Calculated properties

4H-SiC, W<sub>i</sub>, in its lowest form at each charge
functional: DD-r2SCAN
remark: not checked against measurements
lowest eigenvalue of the elastic dipole tensor in charge state 0 (positive for lattice expansion): 6.9 eV
second-largest principal component of the elastic dipole tensor for charge state 0 (positive if the defect expands the lattice): 29.6 eV
elastic dipole tensor, max. principal value (q = 0, > 0 for expansion): 29.6 eV

baddeleyite-type HfO<sub>2</sub>, (N<sub>O</sub> + Si<sub>Hf</sub>) complex, in its lowest form at each charge
functional: HSE06 hybrid DFT
remark: the supercell may bias an open shell's anisotropy; not checked against measurements
P<sub>min</sub> (q = +2, E<sub>F</sub> at VBM), lowest principal value of the elastic dipole tensor P<sub>ij</sub> (P > 0 for expansion): -9.0 eV
middle eigenvalue of the elastic dipole tensor, charge state +2, E<sub>F</sub> at the valence band maximum (positive for lattice expansion): 4.1 eV
P<sub>1</sub> in the +2 charge state for E<sub>F</sub> = E<sub>v</sub> (elastic dipole principal values ordered P<sub>1</sub> ≥ P<sub>2</sub> ≥ P<sub>3</sub>, positive for dilatation of the crystal): 16.0 eV

wurtzite AlN [P63mc], Hf on Al's site next to a vacancy of Al, in its lowest form at each charge
functional: HSE06 hybrid DFT
remark: not checked against measurements
P<sub>min</sub> (q = -2, E<sub>F</sub> at VBM), lowest principal value of the elastic dipole tensor P<sub>ij</sub> (P > 0 for expansion): -12.0 eV
middle eigenvalue of the elastic dipole tensor, charge state -2, E<sub>F</sub> at the valence band maximum (positive for lattice expansion): 27.6 eV
P<sub>1</sub> in the -2 charge state for E<sub>F</sub> = E<sub>v</sub> (elastic dipole principal values ordered P<sub>1</sub> ≥ P<sub>2</sub> ≥ P<sub>3</sub>, positive for dilatation of the crystal): 30.5 eV